Compound & Symmetry & System & Method & Strain-induced change in total energy [meV atom⁻¹] & Tension-positive uniaxial stress [GPa] \\
\hline
monoclinic BaBiO3 & C2/m & +0.5% uniaxial strain along [010] & GGA-PBE & 0.175 & 0.656 \\